Calculated properties

We ran DFT (r2SCAN) on tetragonal ZrTi₄N₅ (space group #87) and found that its density of states within about 0.4 eV of the Fermi level is 0.425 states/eV per atom. When the (001) surface of Cu3Al2 (space group C2/m) (10.3 Å film) is calculated with DFT (LDA), the work function is 4.7 eV. We ran DFT-PBEsol on iron-site manganese in tetragonal Zr₂Fe (space group #140) (1/8 substitution) and found that its density of states within about 0.4 eV of the Fermi level is 1.115 states/eV per atom. We ran DFT-PBE on the (112̄0) rhombohedral RuPdSi₄ surface (space group #166) (thickness t = 8.1 Å) and found that its work function is 4.6 eV. We ran DFT-PBE on the (112̄0) rhombohedral AgCrS₂ surface (space group #160) (thickness t = 7.1 Å) and found that its largest spin moment on one atom is 2.697 μB. We ran PBE+D3(BJ) on a nanosheet of trigonal HfSTe (space group #156) (thickness of 2 layers) and found that its cleavage energy is 0.4 J/m². We ran SCAN on the (010) surface of PdSeS (space group Pca21) (17.1 Å film) and found that its work function is 5.2 eV. We ran PET-MAD-S 1.6 (machine-learned potential) on monoclinic Sn₂PbGe₃Si₄ (space group #6) and found that its volume is 26 Å³ per atom. Experiment gives SrHfO3 (cubic perovskite, Pm-3m) a band gap of 6.1 eV. We ran hybrid DFT (HSE06) on tetragonal SrHfO3 (space group I4/mcm) and found that its theoretical band gap is 5.7 eV. We ran PET-MAD-S 1.6 (machine-learned potential) on As substituting for Sb in La4BiSb (space group I4mm) (1 in 5) and found that its substitution energy is -0.2 eV. When the (112̄0) rhombohedral CdHgTe₂ surface (space group #160) (thickness t = 9.4 Å) is calculated with PET-MAD-S 1.6+D3(BJ) (machine-learned potential), the surface energy is 0.3 J/m². When the (112̄0) rhombohedral Hg₄ZnS₅ surface (space group #160) (thickness t = 6.2 Å) is calculated with DFT-PBE, the ionization energy is 5.7 eV. We ran DFT-PBE on neutral antisite germanium on the sulfur sublattice in monoclinic Ge₂STe (space group #6) (calculated in a cell of 32 atoms) and found that its theoretical gap between filled and empty levels is 0.000 eV. When the (001) monoclinic CdHfO₃ surface (space group #12) (thickness t = 21.2 Å) is calculated with HSE06@PBE, the ionization energy is 7.3 eV. When pyrite-type PtBi2 (space group Pa-3) is calculated with RPBE, the density of states within about 0.4 eV of the Fermi level is 0.356 states/eV per atom. We ran RPBE on a film, in (110) orientation, of ZnSe (thickness ~8 Å, Te replacing the outermost Se atoms) and found that its theoretical band gap is 1.9 eV. When the (11-20) surface of InGaAlN3 (space group P3m1) (9.8 Å film) is calculated with vdW-DF2, the electron affinity is 4.5 eV. When trigonal SnSi₂Ge₃ (space group #156) is calculated with DFT-PBE (remark: doubtful: it includes the strain energy of another functional's geometry), the formation energy is 0.1 eV per atom. When the (100) tetragonal TiRuO₄ surface (space group #113) (thickness t = 9.3 Å) is calculated with DFT (LDA), the density of states within about 0.2 eV of the Fermi level is 0.684 states/eV per atom. We ran RPBE on the (100) tetragonal LaCuOS surface (space group #129) (thickness t = 6.0 Å) (remark: doubtful: it includes the strain energy of another functional's geometry) and found that its surface energy is 0.6 J/m². We ran HSE06@PBE on a nanosheet of monoclinic W₂SSe₃ (space group #12) (number of layers: 1) (remark: doubtful) and found that its ionization energy is 5.3 eV. When the (10-10) surface of Ti2CrN3 (space group P-3m1) (5.1 Å film) is calculated with DFT-PBEsol, the density of states within about 0.2 eV of the Fermi level is 0.445 states/eV per atom and the spin polarisation near the Fermi level is 27.81 %. As measured, InN (P63mc) has a formation enthalpy of -4.8 kcal/mol (298 K). We ran SevenNet-l3i5 (machine-learned potential) on rock salt InN (space group #225) and found that its formation energy is 0.3 eV per atom. We ran DFT-PBE on the (11-20) surface of HfSiC2 (space group P3m1) (6.6 Å film) and found that its theoretical smallest direct gap is 1.293 eV.